DFT results

ωB97M-V//r2SCAN+rVV10 gives the reaction Si2H6(g) → SiH3* + SiH3* (dissociative adsorption; SiH3 goes to the Ga atom and SiH3 to the As atom) at two bonded surface atoms (bare Ga and bare As) on clean cation-polar (A) GaAs(111)-2×2 surface (A = 1.66 nm² per surface cell) (remark: r2SCAN+rVV10 missed its lab check on barriers) an activation barrier (from the adsorbed state) of 1.77 eV, a transition-state energy (relative to the separated reactants) of 1.29 eV, a reverse barrier of 1.69 eV and an overall barrier (largest rise from any state to a later one) of 1.77 eV.
RPBE//r2SCAN+rVV10 gives the reaction WF6 → WF5* + F* (dissociative adsorption) on bare Au(111) facet (A = 1.16 nm² per surface cell) (remark: r2SCAN+rVV10 missed its lab check on barriers) an activation barrier (from the adsorbed state) of 2.90 eV, a transition-state energy (relative to the separated reactants) of 3.14 eV and an overall barrier (largest rise from any state to a later one) of 3.14 eV.